First-principles data

compound  system  functional  remark  initial-state O 1s binding-energy shift (relative to its element's mean in the defect-free film) [eV]  initial-state O 1s binding-energy shift (relative to the same atom without the defect) [eV]
low-density amorphous InGaZnO<sub>4</sub> (5.53 g/cm³)  O atom (bonded to 2 In and 1 Zn; 3.08 Å from the defect) at an O vacancy holding one H (charge -1; as H on metal; the missing O was bonded to 2 In and 1 Ga; nearest metals In at 1.4 Å, In at 2.1 Å, Ga at 2.7 Å, Ga at 3.2 Å and Zn at 3.2 Å)  r2SCAN  not checked against measurements; a learned potential made the glass; it may ionize in a larger cell; metals trap two of the electrons, and in HSE06 such forms are almost never as stable as charge +1; without the cell's charged background, about 0.2 eV higher per unit of positive charge; with the core hole its sign may differ  -0.37  -0.37